Calculated properties

With HSE06, we obtain for ordered Sn0.375Si0.125Ge0.5 in Cm ([001] axis strained uniaxially by -1.5%) a density of states within about 0.2 eV of the Fermi energy of 0.036 states/eV per atom, a strain energy E_s of 1.697 meV per atom and a uniaxial stress σ (positive in tension) of -1.367 GPa.
With r²SCAN, we obtain for TaMoSe2Te2 in P3m1 a density of states within about 0.2 eV of the Fermi energy of 0.469 states/eV per atom.
Calculations on SnGe4C in I-4m2 (-0.75% isotropic strain within the (001) plane) with PBEsol+SOC (remark: doubtful: the average over energy may be far from the value at the Fermi level itself, and can even change the other way) yield a density of states within about 0.2 eV of the Fermi energy of 0.208 states/eV per atom.
With HSE06, we obtain for AgRhTi4 in P4/mmm a density of states within about 0.2 eV of the Fermi energy of 0.425 states/eV per atom.
Calculations on CuPt-ordered GaAs0.5Sb0.5 with LDA yield a density of states within about 0.2 eV of the Fermi energy of 0.027 states/eV per atom.
Calculations on PdPt4La in P-6m2 with r²SCAN yield a density of states within about 0.2 eV of the Fermi energy of 0.682 states/eV per atom, a Drude ħω_p (rms average over x, y and z) of 4.504 eV, an intraband plasma energy for polarisation parallel to the basal plane of 4.055 eV, a c-axis Drude plasma frequency of 5.287 eV, a product of resistivity and electron mean free path, averaged over directions of 12.43 10⁻¹⁶ Ω m² and a (ρλ)_ab of 16.19 10⁻¹⁶ Ω m².
Calculations on Pt2Ti in I4/mmm with PBEsol yield a density of states within about 0.2 eV of the Fermi energy of 0.761 states/eV per atom, an average Fermi velocity of 2.909 10⁵ m/s, a Drude ħω_p (rms average over x, y and z) of 4.598 eV, an intraband plasma energy for polarisation parallel to the basal plane of 5.167 eV, a c-axis Drude plasma frequency of 3.166 eV and a product of resistivity and electron mean free path, averaged over directions of 11.11 10⁻¹⁶ Ω m².
Calculations on Sr2SiAl7 in P-4m2 with HSE12 yield a density of states within about 0.2 eV of the Fermi energy of 0.215 states/eV per atom.
With HSE06, we obtain for InSnSb in P63mc (+2.4% uniaxial strain along [0001]) a density of states within about 0.2 eV of the Fermi energy of 0.356 states/eV per atom, a strain energy E_s of 2.617 meV per atom and a uniaxial stress σ (positive in tension) of 1.082 GPa.
With MS0, we obtain for Zn2Cu4Y in I4/mmm ((001) biaxial strain, ε_∥ = +2.25%, ε_⊥ = 0) a density of states within about 0.2 eV of the Fermi energy of 0.457 states/eV per atom.
Calculations on CuRuMo3Nb3 in Pmm2 with r2SCAN+SOC yield a density of states within about 0.2 eV of the Fermi energy of 0.790 states/eV per atom.
With PBEsol, we obtain for ZrTa3C4 in Pmmm a density of states within about 0.2 eV of the Fermi energy of 0.323 states/eV per atom, a G_Hill of 222.1 GPa, a Young's modulus (Voigt–Reuss–Hill average) of 540.0 GPa, an isotropic Poisson ratio (VRH) of 0.215, a v_L (polycrystal) of 6.998 km/s and a shear sound speed (polycrystalline) of 4.214 km/s.